α-cristobalite SiO2(101) surface with 4.9 single silanol groups per nm², C atom (in C2H4Ga; bonded to 2 H, C and Ga; one of 2 alike) of the adsorbed product of the step O-GaEt2* → O-Ga(CH2CH2)* + C2H6 (earlier: GaEt3 binds at O-H and loses Et as C2H6), coverage 0.61 per nm² / r²SCAN ΔSCF on r²SCAN+rVV10 geometries (remark: its lab check passed, but had no case like this; the product may have lower forms) / C 1s BE (vs. E_vac of the adsorbate-free surface, one-point calibration to experiment) 288.94 eV